First-principles data

monoclinic Hf2S10SnTi2 (#12), isolated sheet, 1 layer by HSE06+D3(BJ) -> computed VBM–CBM gap 1.47 eV
monoclinic BaNiSi2 (#11) by PET-OMat-S (machine-learned potential) (remark: doubtful: this method may have relaxed the cell to another structure than the given one) -> cell volume per atom 20.5 Å³ per atom
monoclinic ordered Ga0.75Al0.25P0.5Sb0.5 (#5), germanium on the phosphorus site, 1 in 8 by PET-OMAD-S (machine-learned potential) -> substitution energy 1.19 eV
orthorhombic ordered Hf2Fe2IrRhAl0.5In1.5 (#42) by TPSS (remark: doubtful: it includes the strain energy of another functional's geometry) -> heat of formation -0.51 eV per atom
rhombohedral AlBaZn2 (#166), neutral aluminum antisite on the zinc site, 32-atom cell by r²SCAN -> density of states within about 0.4 eV of the Fermi energy 0.584 states/eV per atom
trigonal BaCu2Se2 (#164), (11-20) facet, 10.4 Å film by HISS+SOC -> conduction band minimum below the vacuum level 2.05 eV
orthorhombic ordered Mo0.75W0.25O2F2 (#44) by r2SCAN+rVV10 -> mean nearest-neighbour (NN) distance of molybdenum for a coordination number of 6 1.927 Å
rhombohedral Bi2Po2Se (#166), neutral bismuth monovacancy, 35-atom cell by r2SCAN+D3(BJ) (remark: doubtful: the moment doesn't fit the electron count, so bands are partly filled on this k-mesh) -> computed maximum bandgap in the neighbourhood of the Fermi energy 0.435 eV, computed energy gap between occupied and unoccupied states 0.000 eV
In2Ga4As5Sb (Pm), neutral In vacancy (next to 4 As), 24-atom cell, from the pure elements by PET-OMat-S (machine-learned potential) -> E_form 2.65 eV
Ti2MnTe6 (C2/m), sheet, 2 layers by r2SCAN+rVV10 -> density of states within about 0.2 eV of the Fermi energy 0.363 states/eV per atom, spin polarization P close to the Fermi level 53.96 %, largest single-site spin moment (m_max) 3.621 Bohr magnetons
CsRbOsO4 (I-4), (100) surface, 13.2 Å film by r²SCAN -> computed minimum direct band gap 1.328 eV
monoclinic ordered Zr1.5Ti0.5Ni2InSb (#5) by r2SCAN+rVV10 (remark: doubtful: it includes the strain energy of another functional's geometry) -> heat of formation -0.67 eV per atom
Hf4NiAl (P4/mcc), (101) surface, 4.1 Å film by LDA (remark: doubtful: it includes the strain energy of another functional's geometry) -> E_surf 2.26 J m⁻²
Au2Cu2Sn (I4mm), Pd substituting for Au (10-fold site), 1 in 10 by LDA -> density of states within about 0.4 eV of the Fermi energy 0.324 states/eV per atom
trigonal CdMgSe3Zn (#156), (11-20) facet, 8.3 Å film by LDA -> ionization potential (IP) 6.05 eV
YRh3Cu2 (P6/mmm), neutral O interstitial, 36-atom cell, from the pure elements by PBEsol -> E_form -1.96 eV
hexagonal As2La2Pd (#194), nickel on the palladium site, 1 in 6 by HSE06 -> density of states within about 0.4 eV of the Fermi energy 0.154 states/eV per atom
tetragonal Au5Cu4Mg (#123) by r2SCAN+SOC (remark: doubtful: it includes the strain energy of another functional's geometry) -> heat of formation -0.18 eV per atom
tetragonal Ir8Ru (#139), (110) facet, 11.5 Å film by HISS -> work function φ 5.82 eV
tetragonal AlAs3B2 (#119), lead on the aluminum site, 1 in 9 by r²SCAN -> substitution energy 3.27 eV
Sr6Zn5Al (Cmmm), (010) surface, 16.2 Å film by r²SCAN -> density of states within about 0.2 eV of the Fermi energy 0.800 states/eV per atom
V2Ni3PtSi6 (Fmm2) by PET-OMat-S (machine-learned potential) -> speed of sound (shear waves, polycrystal) 3.035 km s⁻¹, ΘD (elastic) 418.8 K
monoclinic FH4Na5 (#12) by r2SCAN+D3(BJ)-ATM -> harmonic average of the effective mass of holes over crystal directions 1.752 m₀
rhombohedral Cr7Mo6 (#166) by mBEEF (remark: doubtful: it includes the strain energy of another functional's geometry) -> heat of formation 0.29 eV per atom
orthorhombic Ca2Ni2Zn (#71), (100) facet, 4.1 Å film by HSE03 (remark: doubtful: it includes the strain energy of another functional's geometry) -> E_surf 0.84 J m⁻²
trigonal MgS5SeZn5 (#156), bismuth on the selenium site, 1 in 4 by r²SCAN (remark: doubtful: the moment doesn't fit the electron count, so bands are partly filled on this k-mesh) -> total spin magnetic moment of the cell 0.778 Bohr magnetons, largest single-site spin moment (m_max) 0.198 Bohr magnetons
orthorhombic NiRu2 (#63), cobalt on the nickel site, 1 in 12 by PBEsol -> substitution energy 0.00 eV
rhombohedral GaIn4MgO8 (#160) by HSE06 (remark: doubtful: it includes the strain energy of another functional's geometry) -> heat of formation -1.75 eV per atom
fergusonite LuNbO4 (C2/c), Na substituting for Nb, 1 in 4 by PBEsol (remark: doubtful) -> computed maximum bandgap in the neighbourhood of the Fermi energy 2.679 eV
monoclinic AgCu2O4 (#15), platinum on the copper site, 1 in 8 by r2SCAN+SOC (remark: doubtful: it includes the strain energy of another functional's geometry) -> substitution energy -0.06 eV
monoclinic HfMgN5Zr3 (#8) by MACE-MPA-0 (machine-learned potential) -> arithmetic mean of the Voigt and Reuss shear moduli 133.1 GPa, E_Hill 332.3 GPa, maximum phonon frequency at Γ (simulation cell) 465.0 cm^-1, mixing enthalpy with respect to I4/m MgHf4N5 and I4/m MgZr4N5 -0.762 meV per atom, Poisson's ratio νH in the Hill approximation 0.248, longitudinal wave velocity of the polycrystalline aggregate 7.179 km s⁻¹
MgBeSn2As4 (I-4), (100) surface, 8.7 Å film by HSE06 -> E_surf 0.83 J m⁻²